First-principles data

formula; system; functional; remark; result
Co(CO)/CoSi2(110) with mixed Co/Si termination; -; RPBE//rev-vdW-DF2; the same calculation in rev-vdW-DF2 missed its lab check; ΔEf [Co(s), CH4(g), H2O(g), H2(g) reference] 0.30 eV
CCHCHCHC(C)CC* on Mo(321); -; optB88-vdW//rev-vdW-DF2; the same calculation in rev-vdW-DF2 missed its lab check; formation energy relative to CH4(g) and H2(g) 7.15 eV
F_O defect in a-In-Zn-O (In/Zn = 2/1); O site initially coordinated by four In (2.10, 2.18, 2.26, 2.26 Å), Fermi level at the CBM, chemical potentials from ½F2 and ½O2; DD-PBE0; "a learned potential made the glass; not checked against measurements; one site in one model"; charged-state formation energy (q = +1) -1.31 eV
interstitial H near the interface between nitrided SiO2 and the polar faces of 4H-SiC; 4.9 Å into the 4H-SiC from interface 1, the Si face, (0001), of 4H-SiC against nitrided SiO2, bonded to 1 C + 1 Si at charge +1, bonded to 2 Si at charge -1, Fermi level at the VBM of 4H-SiC, against H2 molecules; HISS; "one site in one model; not checked against measurements"; "ΔHf (q = +1) -0.04 eV; ΔHf (q = 0) 3.14 eV"
F on O's site in amorphous InGaZnO4; at an O site originally bonded to Zn at 1.91 Å, In at 2.09 Å, In at 2.18 Å, In at 2.27 Å, Fermi level at the conduction band minimum, against ½F2 and ½O2; HISS; "a learned potential made the glass; not checked against measurements; one site in one model"; "charged-state formation energy (q = +1) -0.04 eV; charged-state formation energy (q = -1) 0.30 eV"
HCO on the Si-terminated (111) surface of NiSi2; -; optB88-vdW//rev-vdW-DF2; the same calculation in rev-vdW-DF2 missed its lab check; ΔEf (vs. CH4(g), H2O(g), H2(g)) 1.60 eV
N_O defect in a-Ga-Zn-O (Ga/Zn = 5/1); in place of an O atom that had three Ga neighbors at 1.81, 1.87 and 1.96 Å, Fermi level at the bottom of the conduction band, with 1/2 N2 and 1/2 O2 as references; HISS; "a learned potential made the glass; not checked against measurements, and a related check on crystals missed; a single hole may be bound too weakly; one site in one model"; charged-state formation energy (q = 0) 4.83 eV
CHOH adsorbed on Ru(0001) precovered with 1.9 (EtCp) per nm²; 1.59 nm² cell; optB88-vdW//rev-vdW-DF2; "the same calculation in rev-vdW-DF2 missed its lab check on clean surfaces; an adsorbed state may be short-lived"; ΔEf (vs. CH4(g), H2O(g), H2(g)) 1.26 eV
atomic O adsorbed on Ru/Si-terminated CsCl-type RuSi(110) precovered with 13.4 O per nm²; cell cross-section 0.97 nm^2; rev-vdW-DF2; "this method missed its lab check on clean surfaces; the surface itself rearranges; the layer rearranges into a lower form than its reference; may include a further rebuilding of the surface"; "formation energy relative to H2O(g) and H2(g) -0.53 eV; coverage-induced change in adsorption energy from the clean surface (positive if weaker) -0.30 eV"
Al(Me-amd) adsorbed on Al-terminated θ-CuAl2(001); Me-amd: N,N'-dimethylacetamidinate; rev-vdW-DF2; this method missed its lab check; ΔEf [Al(s), CH4(g), NH3(g), H2(g) reference] 2.73 eV
CCHCHC adsorbed on Si/Ti-terminated C54-TiSi2(131) (axes a < b < c); -; RPBE//rev-vdW-DF2; the same calculation in rev-vdW-DF2 missed its lab check; formation energy relative to CH4(g) and H2(g) 5.64 eV
Ti(C2H4)I3 adsorbed on Al-terminated Al3Ti(110); -; optB88-vdW//rev-vdW-DF2; "the same calculation in rev-vdW-DF2 missed its lab check; some starts fell apart, so it may be short-lived"; ΔEf [Ti(s), CH4(g), HI(g), H2(g) reference] -4.02 eV
Cl_O defect in a-In-Zn-O (In/Zn = 1/2); at an O site originally bonded to Zn at 2.02 Å, In at 2.09 Å, In at 2.13 Å, Zn at 2.22 Å, Fermi level at the conduction band minimum, against ½Cl2 and ½O2; r²SCAN; "a learned potential made the glass; not checked against measurements; one site in one model; may include the glass's own relaxation"; charged-state formation energy (q = +1) 1.30 eV
Zr(N(CH3)2)Cp adsorbed on Si-terminated ZrSi2(021) (axes c < a < b); -; RPBE//rev-vdW-DF2; the same calculation in rev-vdW-DF2 missed its lab check; ΔEf [Zr(s), CH4(g), NH3(g), H2(g) reference] 6.57 eV
cyclo-CH2CH2CHCHCH/RhAl(110) (Al/Rh termination); -; rev-vdW-DF2; this method missed its lab check; formation energy relative to CH4(g) and H2(g) 4.23 eV
CNH adsorbed on Al/Ni-terminated NiAl(110) precovered with 6.4 CN per nm²; 0.94 nm² cell; rev-vdW-DF2; "this method missed its lab check on clean surfaces; the layer rearranges into a higher form than its reference, and a lower one may exist"; "ΔEf (vs. CH4(g), NH3(g), H2(g)) 2.69 eV; coverage-induced change in adsorption energy from the clean surface (positive if weaker) 0.66 eV"